DFT results

| crystal | case | theory | remark | reaction energy (electronic) [eV] | Gibbs free energy of reaction at 200 °C and 1 bar partial pressure of each gas [eV] | Gibbs free energy of reaction at 300 °C and 1 bar partial pressure of each gas [eV] | Gibbs free energy of reaction at 400 °C and 1 bar partial pressure of each gas [eV] |
|---|---|---|---|---|---|---|---|
| the reaction Ru(acac)3(g) + 2 CH3OH(g) → Ru(s) + Hacac(g) + 9/2 CH3CHO(g) + 3/2 CH2CO(g) | Hacac: acetylacetone (enol), acac: acetylacetonate | optB88-vdW//rev-vdW-DF2 | this method missed its lab check, putting depositions too far uphill | 3.37 | -0.61 | -1.33 | -2.04 |
| the reaction Ni(CH2CHCH2)2(g) + 12 H2O(g) → Ni(s) + 6 CO2(g) + 17 H2(g) | - | r2SCAN+rVV10//rev-vdW-DF2 | this method missed its lab check, putting depositions too far uphill | 5.88 | -1.98 | -3.00 | -4.08 |